MACE-MPA-0 (machine-learned potential) predicts that Zn$_{3}$Sb$_{2}$O$_{8}$ in C2/c (remark: without LO-TO splitting) has a highest-frequency Γ mode without LO–TO splitting of 745 cm-1.
PET-OMAD-S (machine-learned potential) gives Al$_{2}$GaSb$_{3}$ in Imm2 a V/N of 28.9 Å3/atom.
PBE+D3(BJ) gives NaSn2 in Fd-3m a calculated band gap of 0.00 eV.
PBE0@PBE gives beta-PtI$_{2}$ in P2$_{1}$/c (+1.5% shear strain between [100] and [010]) a calculated direct band gap of 2.419 eV.
PET-OMAD-S (machine-learned potential) gives InCdAlO$_{4}$ in R3m (at 7.5 GPa) a V/N of 11.7 Å3/atom.
revTPSS predicts that PdFe$_{3}$Li$_{3}$O$_{8}$ in R$\bar{3}$m (-0.8% biaxial strain in the (0001) plane) has a net spin moment of 1.00 μ_B/atom.
DFT-PBEsol gives SnZnCu$_{2}$La$_{2}$ in Pc a DOS near E$_{F}$ (about ±0.4 eV) of 0.739 states/eV per atom.
DFT-PBE gives FeVSb in F$\bar{4}$3m (on the lattice of NbFeSb) a shear modulus (VRH average) of 41.59 GPa, a VRH Young's modulus of 110.4 GPa, an elastic stiffness c11 of 204.1 GPa, an elastic stiffness c12 of 57.61 GPa and an elastic stiffness c44 of 27.95 GPa.
DFT-PBE predicts that GeSi$_{2}$O$_{6}$ in C2 (+0.75% uniaxial strain along [001]) has an electron band mass of 0.54 m₀.
RPBE gives a sheet of YOCl (on the lattice of BiOCl) a calculated direct band gap of 5.149 eV.
DFT-PBEsol gives Mo$_{10}$Ge$_{3}$Si$_{3}$ in Fmm2 (remark: doubtful: it includes the strain energy of another functional's geometry) an E$_{form}$ of -0.29 eV atom⁻¹.
PBE+U predicts that MnCs$_{6}$O$_{4}$ in P6$_{3}$mc has a largest single-site spin moment (m$_{max}$) of 4.490 μ_B.
SevenNet-0 (machine-learned potential) predicts that SnPbSr$_{2}$O$_{6}$ in I4/m has a V/N of 14.6 Å3/atom.
DFT-PBE predicts that ZnWO4 in P2/c (-0.5% biaxial strain in the (001) plane) has an electron band mass of 1.40 m₀.
DFT-PBE predicts that Fe4AsP in P4mm has a net spin moment of 0.00 μ_B/atom.
HSE06@PBE gives SnK$_{4}$O$_{4}$ in P$\bar{1}$ a calculated band gap of 3.91 eV.
PBE+U predicts that Rh$_{8}$FeMg$_{3}$O$_{16}$ in Cm has an E$_{form}$ of -1.58 eV atom⁻¹.
DFT-PBEsol predicts that Al4PAs3 in R3m (+1.5% biaxial strain in the (0001) plane) has a lowest zone-center optical phonon frequency (negative if imaginary) of 59.74 cm-1, a relative permittivity ε$_{r}$ (electronic contribution, averaged over directions) of 9.343 and a directionally averaged long-wavelength refractive index of 3.057.
DFT-r2SCAN predicts that anatase HfO$_{2}$ (remark: doubtful) has a m$_{h}$* (harmonic average over directions) of 1.097 m₀.
GW (G0W0@LDA) predicts that ZnCdS$_{2}$ in P3m1 has a calculated direct band gap of 2.507 eV.
DFT-PBE predicts that hexagonal diamond (C) (-1% biaxial strain in the (0001) plane) has a m$_{h}$* (harmonic average over directions) of 0.458 m₀, a total energy per atom referenced to zero strain of 5.102 meV per atom and a ⟨σ$_{∥}$⟩ (tension positive) of -13.43 GPa. Experimentally, unstrained C (diamond, Fd-3m) has a hole mass of 0.75 m_e (Hall effective mass).
SevenNet-l3i5+D3(BJ) (machine-learned potential) predicts that Sn$_{2}$LaNaO$_{6}$ in I$\bar{4}$2m has a V/N of 13.1 Å3/atom.
PET-MAD-S 1.6 (machine-learned potential) gives LaLiSb$_{2}$ in P4/nmm a V/N of 26.8 Å3/atom.
DFT-PBE predicts that Ga$_{5}$InP$_{3}$As$_{3}$ in P3m1 (at 3 GPa) has a m$_{h}$* (harmonic average over directions) of 0.139 m₀.